Calculated properties

Q: What does r2SCAN meta-GGA give for Ti2Fe3Si4 (space group Cmce)?
A: The shortest Fe–Si distance is 2.24 Å and the shortest Ti–Si distance is 2.62 Å.

Task: estimate the r2SCAN meta-GGA result for BaCo2Al5 (space group Immm).
Answer: stiffness matrix element C44 40.9 GPa, stiffness matrix element C55 38.6 GPa and stiffness matrix element C66 73.9 GPa

Task: estimate the r2SCAN+U result for CuMn2V3(PO4)6 (space group P1).
Answer: stiffness matrix element C45 -0.2 GPa, stiffness matrix element C46 -7.6 GPa and stiffness matrix element C56 -3.6 GPa

Task: estimate the r2SCAN meta-GGA result for tetragonal Co₄Ni₅ (space group I4/mmm, #139).
Answer: cobalt 3d density of states at the Fermi energy per eV per cobalt atom 0.99 and nickel 3d density of states at the Fermi energy per eV per nickel atom 0.72

Task: estimate the r2SCAN+rVV10 shifted to the HSE06 gap result for rhombohedral NaCu₂SbCl₆ (space group R3̄, #148).
Answer: absorption threshold for vertical transitions at α = 1 μm⁻¹ 3.51 eV, calculated onset–gap separation (E_onset − E_gap) 0.28 eV, absorption threshold for vertical transitions at α = 10 μm⁻¹ 3.69 eV, direct absorption coefficient at 589 nm 0.00 per μm and maximum theoretical PV efficiency for a 0.5-micrometer-thick absorber (direct absorption only) 1.1 %

Task: estimate the r2SCAN+rVV10 result for rhombohedral Ba₃V₂Se₈ (space group R3̄m, #166).
Answer: avg. Bader charge (Ba) 1.51 e, avg. Bader charge (V) 1.44 e and avg. Bader charge (Se) -0.93 e

Task: estimate the r2SCAN+rVV10 shifted to the HSE06 gap result for hexagonal Ba₂EuI₆ (space group P6̄2m, #189).
Answer: refractive index for 589 nm light polarised normal to the c axis 2.03 and refractive index along the c axis at 589 nm 2.01

Task: estimate the r2SCAN meta-GGA result for orthorhombic BaSrPd₃P₃ (space group Immm, #71).
Answer: absorption cross section per particle volume (C_abs/V) for a small sphere immersed in water, 400 to 700 nm 16 μm²/μm³ and absorption cross section per particle volume (C_abs/V) for a small sphere immersed in water, 700 to 1350 nm 9.1 μm²/μm³

Q: What does r2SCAN meta-GGA give for tetragonal Sr₂Pt₄SnSb₃ (space group P4̄m2, #115)?
A: The hyperbolic window width is 0.00 eV and the mean imaginary dielectric constant ε₂ due to interband transitions at wavelengths of 800 to 2500 nm is 26.

Q: What does r2SCAN+rVV10 give for KSnAsS5 (space group Pbam)?
A: The EFG Vzz (K) is -1.92 ×10²¹ V/m², the (Vxx − Vyy)/Vzz at the K site is 0.28, the modulus of the potassium nuclear quadrupole coupling e²Qq/h is 2.79 MHz, the highest ν_NQR(K) is 1.42 MHz, the EFG Vzz (Sn) is 2.09 ×10²¹ V/m² and the (Vxx − Vyy)/Vzz at the Sn site is 0.30.

Q: What does r2SCAN meta-GGA give for orthorhombic Mg₇Rh₂In₂ (space group Immm, #71)?
A: The compression modulus is 60 GPa.

Task: estimate the r2SCAN meta-GGA result for La8RuAl2 (space group C2/m).
Answer: modulus of the aluminum nuclear quadrupole coupling e²Qq/h 4.24 MHz and highest ν_NQR(Al) 1.17 MHz

Task: estimate the r2SCAN meta-GGA result for orthorhombic KBe₂AsH₂ (space group Cmcm, #63).
Answer: avg. Bader charge (K) 0.82 e, avg. Bader charge (Be) 1.61 e, avg. Bader charge (As) -2.24 e and avg. Bader charge (H) -0.90 e

Task: estimate the r2SCAN meta-GGA result for orthorhombic InS (indium(II) sulfide) (space group Pnnm, #58).
Answer: EFG Vzz (In) -15.6 ×10²¹ V/m², (Vxx − Vyy)/Vzz at the In site 0.22, modulus of the indium nuclear quadrupole coupling e²Qq/h 292 MHz, highest ν_NQR(In) 48.4 MHz, EFG Vzz (S) -6.41 ×10²¹ V/m² and (Vxx − Vyy)/Vzz at the S site 0.40

Q: What does r2SCAN meta-GGA give for tetragonal SrMgZn₃ (space group P4₂/mmc, #131)?
A: The formation energy is -0.18 eV per atom.

Q: What does r2SCAN meta-GGA give for tetragonal CuAg₄In (space group P4/mmm, #123)?
A: The unscreened free-carrier plasma energy ħω_p is 8.30 eV, the minimum Drude plasma frequency over polarization directions is 7.82 eV, the lowest-energy plasmon is 8.34 eV, the plasmonic figure of merit −ε′/ε″ at 633 nm is 1.2, the absorptance averaged over the solar spectrum in the opaque limit is 18 % and the T_lum (film thickness 10 nm) is 30 %.

Q: What does r2SCAN+U give for monoclinic SrCa₂VF₈ (space group P2/m, #10)?
A: The number of electrons in occupied 3d states per V atom is 3.3, the V 3d-band center vs. VBM (occupied states) is -1.03 eV, the number of electrons in occupied 2p states per F atom is 5.8 and the F 2p-band center vs. VBM (occupied states) is -6.20 eV.

Q: What does r2SCAN meta-GGA give for monoclinic Bi₃ScTi₃O₁₂ (space group Pc, #7)?
A: The compression modulus is 103 GPa.

Task: estimate the r2SCAN meta-GGA result for Ni5ZnGa2 (space group I4/mmm).
Answer: EFG Vzz (Zn) 1.83 ×10²¹ V/m², (Vxx − Vyy)/Vzz at the Zn site 0.00, modulus of the zinc nuclear quadrupole coupling e²Qq/h 5.39 MHz, highest ν_NQR(Zn) 1.62 MHz, EFG Vzz (Ga) -1.38 ×10²¹ V/m² and (Vxx − Vyy)/Vzz at the Ga site 0.00

Q: What does r2SCAN+rVV10 give for monoclinic NaTl₃Np₂Te₆ (space group C2/m, #12)?
A: The number of electrons in occupied 6s states per Tl atom is 1.9, the Tl 6s-band center vs. VBM (occupied states) is -4.48 eV, the number of electrons in occupied 6p states per Tl atom is 1.1, the number of electrons in occupied 6d states per Np atom is 2.3, the number of electrons in occupied 5f states per Np atom is 4.0 and the Np 5f-band center vs. VBM (occupied states) is -1.02 eV.

Q: What does r2SCAN meta-GGA give for BaEuCu2Se2F2 (space group P4mm)?
A: The Eu local moment is 6.74 Bohr magnetons.

Task: estimate the r2SCAN+U result for SrFeF5 (space group C2/c).
Answer: molecular-field ordering temperature 146 K, Weiss constant θ -151 K, magnon band width 15 meV and largest spin-wave velocity 9.0 km/s

Task: estimate the r2SCAN+U shifted to the HSE06 gap result for rhombohedral Ni₂Fe₃W(PO₄)₆ (space group R3, #146).
Answer: refractive index n (λ → ∞) 1.89, ε∞ 3.56, refractive index n (λ = 589 nm) 2.02, birefringence in the long-wavelength limit 0.023, double refraction for 589 nm light 0.126 and absorption threshold for vertical transitions at α = 1 μm⁻¹ 2.24 eV

Q: What does r2SCAN meta-GGA give for monoclinic SrTiSi₂O₇ (space group C2, #5)?
A: The avg. Bader charge (Sr) is 1.65 e, the avg. Bader charge (Ti) is 2.43 e, the avg. Bader charge (Si) is 3.32 e and the avg. Bader charge (O) is -1.53 e.

Q: What does r2SCAN meta-GGA give for Mn2IrN (space group P-6m2)?
A: The size of the spin moment per manganese atom with spin-orbit interaction included is 3.02 Bohr magnetons.

Task: estimate the r2SCAN meta-GGA result for orthorhombic Mo₂MnB₂ (space group Immm, #71).
Answer: formation energy -0.43 eV per atom

Task: estimate the r2SCAN+rVV10 result for hexagonal Ba₂AgAuSb₂ (space group P6̄m2, #187).
Answer: L* 77, a* (CIELAB colour) -3, CIELAB b* 10 and C*ab 10

Q: What does r2SCAN meta-GGA give for tetragonal Ti₅SnSb₂ (space group I4/mcm, #140) (remark: metallic, and in good metals electrons carry most of the heat)?
A: The bulk-to-shear modulus ratio is 2.15, the compressional wave velocity is 5.45 km/s, the speed of sound (transverse waves) is 2.92 km/s, the Debye velocity is 3.26 km/s, the θD is 366 K and the amorphous limit of the lattice thermal conductivity is 0.89 W/m-K.

Q: What does r2SCAN meta-GGA give for orthorhombic CaPtZn₂ (space group Cmcm, #63)?
A: The shear elastic modulus is 22.6 GPa, the E is 60.1 GPa, the ν is 0.33, the calculated density is 8.05 g/cc, the bulk modulus is 50.5 GPa and the elastic anisotropy index Aᵁ is 1.4.

Q: What does r2SCAN+U give for monoclinic CaCoF₅ (space group C2/m, #12)?
A: The average Bader volume of Ca is 12.4 Å³, the average Bader volume of Co is 7.1 Å³ and the average Bader volume of F is 16.2 Å³.

Task: estimate the r2SCAN meta-GGA result for cubic Ca₃Fe₄P₄ (space group I4̄3m, #217).
Answer: magnetic moment 0.00 Bohr magnetons per atom

Task: estimate the r2SCAN+rVV10 result for tetragonal Ra₃TiS₅ (space group I4/mcm, #140).
Answer: V/N 29.2 Å^3/atom